DFT results

HSE06 + transition-state theory with r2SCAN prefactors run on V_OH defect (one H inside an O vacancy) in a-In-Ga-Zn-O with In:Ga:Zn = 4:1:1, mean value over the sites (remark: a learned potential made the glass; not checked against measurements; in r2SCAN it would probably ionise first at some sites) finished: log10 hopping rate [s⁻¹], metal-bound H to OH, lowest-Ea hop, charge state +1, 100 °C = -1.7
HSE06 (relaxed in HSE06) + transition-state theory with r2SCAN prefactors run on interstitial O in amorphous In-Zn oxide (In:Zn = 1:1), mean over sites (remark: a learned potential made the glass; not checked against measurements; it may sooner change its charge at most sites; a lower hop is often missed) finished: log10 of the excess oxide-ion jump frequency per second via the lowest-barrier path, q = -2, at 100 °C = 2.7, log10 of the excess oxide-ion jump frequency per second via the lowest-barrier path, q = -2, at 250 °C = 5.6, log10 of the excess oxide-ion jump frequency per second via the lowest-barrier path, q = -2, at 400 °C = 7.2
r2SCAN + transition-state theory run on F on O's site in amorphous In-Ga oxide (In:Ga = 1:5), mean over sites (remark: a learned potential made the glass; not checked against measurements; a lower hop is often missed; one hop doesn't show how mobile it is) finished: log₁₀ of the minimum-barrier F site-to-site hop rate (per s), charge +1, at 100 °C = -5.0, log₁₀ of the minimum-barrier F site-to-site hop rate (per s), charge +1, at 250 °C = 0.1, log₁₀ of the minimum-barrier F site-to-site hop rate (per s), charge +1, at 400 °C = 3.0
HISS + transition-state theory with r2SCAN prefactors run on an O vacancy in amorphous InGaZnO4 of low density (5.24 g/cm³), mean over sites (remark: a learned potential made the glass; not checked against measurements) finished: log10 k_hop(100 °C) in s⁻¹, minimum-Em vacancy jump, vacancy charge +2 = 2.0, log10 k_hop(250 °C) in s⁻¹, minimum-Em vacancy jump, vacancy charge +2 = 5.2